Calculated properties

wurtzite GaN (#186), Mn substituting for Ga neighboring Al substituting for Ga, charge -1, spin 5/2, about C1 symmetry, nucleus: Ga with 4 N at 1.91 to 1.96 Å, 3.18 Å from the atom with the most spin by HSE06 hybrid DFT (remark: the isotropic part lacks core polarization) -> gallium-69 contact hyperfine constant 8.20 MHz, dipolar hyperfine coupling T(⁶⁹Ga) (A∥ = A_iso + 2T) 0.62 MHz